Simulation summary

In2GaAs3 (Cc) | PBEsol+D3(BJ) | formation energy from the elements: -0.18 eV per atom
LuYNi4Si4 (C2/m) | SevenNet-l3i5 (machine-learned potential) | formation energy from the elements: -0.86 eV per atom
Pd4GeV (P-6m2) | DFT-LDA (remark: doubtful: it includes the strain energy of another functional's geometry) | formation energy from the elements: -0.24 eV per atom
TiRhCu2Al8 (P422) | GGA-PBE (remark: doubtful: it includes the strain energy of another functional's geometry) | formation energy from the elements: -0.22 eV per atom
Ba2Ni5Ge4 (C2/m) | GGA-PBE | formation energy from the elements: -0.46 eV per atom
ZrTiSe3Te (P2_1/m) | SevenNet-0 (machine-learned potential) (remark: doubtful: it includes the strain energy of another functional's geometry) | formation energy from the elements: -1.09 eV per atom
Fe3V2Sn3 (Ibam) | GGA-PBE | formation energy from the elements: 0.23 eV per atom
ZnLa2TiO6 (R-3) | r2SCAN+rVV10 (remark: doubtful: it includes the strain energy of another functional's geometry) | formation energy from the elements: -3.37 eV per atom
ordered GaTe0.5S0.5 (R-3m) | MACE-MPA-0 (machine-learned potential) | formation energy from the elements: -0.27 eV per atom
Fe4B3 (C2/c) | SevenNet-0 (machine-learned potential) | formation energy from the elements: -0.37 eV per atom
Sc2AlGaO6 (R3) | PW91 (remark: doubtful: it includes the strain energy of another functional's geometry) | formation energy from the elements: -3.05 eV per atom
Sr2HfZrO6 (Pmna) | vdW-DF2 | formation energy from the elements: -3.78 eV per atom
Tl2ZnBr4 (P2_1) | DFT-LDA | formation energy from the elements: -1.05 eV per atom
Cd3InScO6 (R3m) | GGA-PBEsol | formation energy from the elements: -1.68 eV per atom
InAlGe (P6_3/mmc) | GGA-PBEsol | formation energy from the elements: 0.17 eV per atom
GeO2 (C2/c) | rSCAN (remark: doubtful: it includes the strain energy of another functional's geometry) | formation energy from the elements: -1.70 eV per atom; vs experimental value: GeO2 (phase not stated): formation enthalpy -580 kJ/mol (298 K)
TiSiCSn (Pmm2) | GGA-PBE | formation energy from the elements: 0.42 eV per atom
InGaAl2P4 (Pmm2) | GGA-PBEsol | formation energy from the elements: -0.43 eV per atom
Ba2TiSnO6 (Fm-3m) | GGA-PBEsol | formation energy from the elements: -2.77 eV per atom
Zr4CSb4 (I4/mmm) | GGA-PBEsol | formation energy from the elements: 0.03 eV per atom
Mn6O5F7 (C2) | PBE+U | formation energy from the elements: -2.45 eV per atom
ordered Sc0.5Ga0.5N (P3m1) | GGA-PBEsol | formation energy from the elements: -1.14 eV per atom
Sr2HfRuO6 (I4/m) | SevenNet-l3i5 (machine-learned potential) | formation energy from the elements: -2.58 eV per atom
MoFePtNi (P4mm) | PET-OMat-S (machine-learned potential) | formation energy from the elements: -0.11 eV per atom
SbAl2P3 (P3m1) | GGA-PBEsol | formation energy from the elements: -0.16 eV per atom
Ca3PbF8 (Cmmm) | PW91 (remark: doubtful: it includes the strain energy of another functional's geometry) | formation energy from the elements: -3.55 eV per atom
ordered Ge0.5Si0.5O2 (Pmn2_1) | GGA-PBE | formation energy from the elements: -2.09 eV per atom
WHfSe4 (P-6m2) | r²SCAN (remark: doubtful: it includes the strain energy of another functional's geometry) | formation energy from the elements: -0.90 eV per atom
berlinite-type GaPO4 | GGA-PBE | formation energy from the elements: -2.10 eV per atom; vs experimental value: formation enthalpy -2.441 eV/atom (trigonal)
PtCuAl2 (Cm) | RPBE (remark: doubtful: it includes the strain energy of another functional's geometry) | formation energy from the elements: -0.56 eV per atom
LaPt2GeSn (Pmm2) | GGA-PBEsol | formation energy from the elements: -0.93 eV per atom
CsCrBr3 (C2/m) | GGA-PBEsol | formation energy from the elements: -1.23 eV per atom